First-principles data

| compound | space group | functional | remark | ZrB2–NbB2 mixing energy (P6/mmm endmembers as reference) [meV per atom] |
|---|---|---|---|---|
| ZrNbB4 | Immm, #71 | rev-vdW-DF2 | doubtful: it includes the strain energy of another functional's geometry | 0.258 |